{"compound": "CCoCr2Ir", "space_group": "C2/m", "method": "r2SCAN", "density of electronic states g(E) within roughly 0.4 eV on either side of the Fermi level [states/eV per atom]": 0.947}
{"compound": "Au4In2Sb(10-11) surface", "space_group": "R-3m", "system": "9.4 Å film", "method": "r2SCAN", "surface energy [J/m^2]": 0.47}
{"compound": "HfMn2P2", "space_group": "I4/mmm", "method": "LDA", "density of electronic states g(E) within roughly 0.2 eV on either side of the Fermi level [states/eV per atom]": 0.700}
{"compound": "Ba2CaLaTe4", "space_group": "P2/m", "method": "BEEF-vdW", "density of electronic states g(E) within roughly 0.4 eV on either side of the Fermi level [states/eV per atom]": 1.030}
{"compound": "CaLaS2", "space_group": "P4/mmm", "system": "(110) surface, 17.2 Å film", "method": "optB88-vdW", "remark": "doubtful: it includes the strain energy of another functional's geometry", "surface energy [J/m^2]": 0.72}
{"compound": "MgCrGaS4", "space_group": "Imma", "method": "r2SCAN+rVV10", "computed maximum bandgap in the neighbourhood of the Fermi energy [eV]": 1.133, "computed HOMO-LUMO gap [eV]": 1.133}
{"compound": "S3SbSc", "space_group": "P21/m", "method": "rVV10", "polycrystalline shear modulus in the Voigt-Reuss-Hill approximation [GPa]": 18.23, "VRH-averaged elastic modulus E [GPa]": 47.15, "Poisson's ratio ν_H in the Hill approximation": 0.293}
{"compound": "MgNaO2Rb(001) surface", "space_group": "C2/c", "system": "6.9 Å film", "method": "r2SCAN+D3(BJ)", "ionization potential [eV]": 3.72}
{"compound": "Mg2O8P2Sr", "space_group": "P-3", "method": "rMS-RPBEl", "remark": "doubtful", "m_h* (harmonic average over directions) [m0]": 4.940}
{"compound": "BeSe2Zn(010) surface", "space_group": "Pmc21", "system": "19.8 Å film", "method": "HSE06", "nearest-neighbor distance averaged over all atoms [Å]": 2.289, "slab thickness d between the centres of the outermost atoms [Å]": 17.90, "closest atom–atom distance [Å]": 2.228}
{"compound": "Ge5PbRh8Si2", "space_group": "Pm", "system": "far pair", "method": "HISS", "remark": "doubtful: it includes the strain energy of another functional's geometry", "pair interaction energy (negative = attractive) [eV]": 0.009}
{"compound": "Ga4InO12Sc3", "space_group": "C2/m", "method": "HSE06", "mean atomic volume [Å³ per atom]": 11.1}
{"compound": "In5AlAs5Sb", "space_group": "P3m1", "system": "neutral In interstitial, 36-atom cell", "method": "r2SCAN", "maximum host-atom displacement Δr_max [Å]": 0.265}
{"compound": "As4Ca3Pd2", "space_group": "C2/m", "method": "r2SCAN", "remark": "doubtful", "density of electronic states g(E) within roughly 0.4 eV on either side of the Fermi level [states/eV per atom]": 0.323}
{"compound": "BaHfSe3", "space_group": "Cmcm", "system": "(010) surface, 10.7 Å film", "method": "WC", "ionization potential [eV]": 4.45}
{"compound": "La3HfBi5", "space_group": "P63/mcm", "system": "Sr substituting for La, 1 in 12", "method": "r2SCAN", "density of electronic states g(E) within roughly 0.4 eV on either side of the Fermi level [states/eV per atom]": 0.320}
{"compound": "BCa2FN2", "space_group": "Pnma", "system": "Ni dopant on a B site (NiB), 1 in 8", "method": "PBEsol", "net magnetic moment of the simulation cell (spin only) [Bohr magnetons]": 1, "maximum spin magnetic moment on a single atom [Bohr magnetons]": 0.492}
{"compound": "Ga2S2Te", "space_group": "R-3m", "system": "2D sheet, 1 layer", "method": "rVV10", "cleaving energy [J/m^2]": 0.39}
{"compound": "Ag3Au2Zn6", "space_group": "C2/m", "method": "PBEsol", "remark": "without LO-TO splitting", "highest Γ-point phonon frequency [1/cm]": 218}
{"compound": "P4Pd4Zr3", "space_group": "Immm", "system": "neutral Pd antisite on the Zr site (PdZr) (14-fold site), 33-atom cell, from the pure elements", "method": "PET-OMat-S (machine-learned potential)", "formation enthalpy [eV]": 2.71}
{"compound": "BiPSc2(11-20) surface", "space_group": "P63/mmc", "system": "3.8 Å film", "method": "HSEsol+SOC", "remark": "doubtful: this k-mesh is coarse for a metal", "CBM depth below vacuum [eV]": 4.51}
{"compound": "CaFe3LaO9Sr", "space_group": "P3m1", "method": "SevenNet-l3i5 (machine-learned potential)", "remark": "doubtful: the cell and its end members may not have kept one structure", "mixing energy relative to Sr2LaFe3O9 and Ca2LaFe3O9 in the P-3m1 structure [meV per atom]": -0.292}
{"compound": "ReS8VW2", "space_group": "Imm2", "system": "neutral interstitial H (H_i), 24-atom cell, from the pure elements", "method": "HSE06", "remark": "doubtful: it includes the strain energy of another functional's geometry", "formation enthalpy [eV]": 1.38}
{"compound": "BaMg6Sn2", "space_group": "P4/mmm", "method": "TASK", "density of electronic states g(E) within roughly 0.4 eV on either side of the Fermi level [states/eV per atom]": 0.229}
{"compound": "Cd2Hg4S3Se3", "space_group": "Cm", "method": "PBEsol", "reflectivity R(λ = 589 nm) [%]": 29.88, "589 nm refractive index": 3.105, "extinction coefficient at 589 nm": 0.928, "193 nm refractive index": 2.204, "extinction coefficient at 193 nm": 1.445}
{"compound": "AuCZr2(001) surface", "space_group": "Cmcm", "system": "7.0 Å film", "method": "HSE06", "WF [eV]": 3.84}
{"compound": "C6Cr23", "space_group": "Fm-3m", "system": "N dopant on a C site (NC), 1 in 6", "method": "rMGGAC", "density of electronic states g(E) within roughly 0.4 eV on either side of the Fermi level [states/eV per atom]": 0.805}
{"compound": "ordered Sc0.5Al0.5N", "space_group": "Pmc21", "method": "PBEsol", "remark": "doubtful", "a-axis length [Å]": 3.397, "lattice constant b [Å]": 6.101, "lattice constant c [Å]": 4.519, "mean nearest-neighbour (NN) distance of aluminum for a coordination number of 4 [Å]": 1.940}
{"compound": "RhPt2Ni2Al5", "system": "(110) film, about 8 Å thick (on the ordered crystal's own axes)", "method": "r2SCAN", "WF [eV]": 4.85}
{"compound": "La4OSn2(100) surface", "space_group": "I4/mmm", "system": "7.2 Å film", "method": "HSE06", "computed E_gap [eV]": 0.00}
{"compound": "HfZrTaS6", "space_group": "P312", "system": "sheet, 1 layer", "method": "vdW-DF-cx", "density of electronic states g(E) within roughly 0.2 eV on either side of the Fermi level [states/eV per atom]": 0.429}
{"compound": "ilmenite-type MgO3Si", "system": "Ir dopant on a Mg site (IrMg), 1 in 14", "method": "LDA", "net magnetic moment of the simulation cell (spin only) [Bohr magnetons]": 0.999}